DFT results

With vdW-DF2, we obtain for VTa3CN3 (P3m1) (fixed VW3CN3 cell) a N(E) within ~0.2 eV of E_F of 0.434 states/eV per atom. With DFT-PBEsol, we obtain for WTi2VC4 (Pmm2) a N(E) within ~0.2 eV of E_F of 0.928 states/eV per atom. Calculations on HfW3 (P4/mmm) with PBEsol+SOC yield a N(E) within ~0.2 eV of E_F of 0.803 states/eV per atom and a Fermi velocity averaged over the Fermi surface of 5.476 10⁵ m/s. With DFT-PBEsol, we obtain for MgCu (Cmcm) (fixed MgZn cell) a N(E) within ~0.2 eV of E_F of 0.360 states/eV per atom, a Fermi velocity averaged over the Fermi surface of 9.234 10⁵ m/s, an orientationally averaged unscreened plasma frequency of 7.512 eV and a direction-averaged ρλ of 9.142 10⁻¹⁶ Ω m². With WC, we obtain for TaMo4N5 (Amm2) a N(E) within ~0.2 eV of E_F of 0.487 states/eV per atom. With optB88-vdW, we obtain for beta-Sn (ε = +1.5% along [100], all other strain components zero) a N(E) within ~0.2 eV of E_F of 0.555 states/eV per atom, a Fermi velocity averaged over the Fermi surface of 11.45 10⁵ m/s, an E(ε) − E(0) of 1.413 meV per atom and a σ_uniaxial (tensile > 0) of 0.862 GPa. With DFT (LDA), we obtain for TiWRu2 (Cmcm) a N(E) within ~0.2 eV of E_F of 0.959 states/eV per atom. Calculations on TaMoCo4 (F-43m) (fixed HfMoCo4 cell) with PBEsol+SOC yield a N(E) within ~0.2 eV of E_F of 1.784 states/eV per atom, a highest spin moment of any atom of 0.332 μB and a maximum magnitude of the site-projected orbital moment of 0.026 μB.